## c-silicon, B–Au complex (BSi–AuSi), total magnetic moment 2 μB for q = 0 and 3 μB for q = -1
DD-r2SCAN results
remark: the spin is unsure; the pair isn't bound at some charges; such values missed their lab check
PL band width W(0 K) for electron capture by the 0 state: 0.10 eV
emission bandwidth at 0 K for hole capture by a center of charge -1: 0.09 eV

## bare CaO(100), reaction Ca* + NbF5(g) → [1 Nb in Ca's place, with 3 F adsorbed]* + CaF2(g) at a top Ca atom (originally bonded to 5 O), 1.37 nm² cell
HSE06-D3(BJ)//r2SCAN+rVV10 results
remark: not checked against measurements
ΔE_conv: -1.85 eV

## α-Al2O3 (space group R-3c), Hf on Al's site next to a vacancy of Al, charge -1, spin 1/2, about C1 symmetry, nucleus: Al with 6 O at 1.83 to 1.96 Å, 1.87 Å from the atom with the most spin
DD-PBE0 on HSE06 geometries results
remark: the isotropic part lacks core polarization
a_iso(²⁷Al): -24.7 MHz
b(²⁷Al) = (A_∥ − A_iso)/2: 1.30 MHz

## (110) surface of molybdenum, initially bare, with 4.8 nitrogen atoms added per square nanometer, recoil ejection of Mo from the surface, Mo kicked along the outward surface normal with 10.45 eV, bonded by 10 Mo-Mo and 2 Mo-N bonds, 0.94 Å beneath the topmost atom, 0.84 nm² supercell, T = 0 K, single trajectory
r2SCAN molecular dynamics results
height of the Mo atom above its initial position at 109.38 fs: 3.54 Å
height of the Mo atom above its initial position at 140.26 fs: 4.02 Å
height of the Mo atom above its initial position at 182.36 fs: 4.50 Å
height of the Mo atom above its initial position at 241.31 fs: 5.01 Å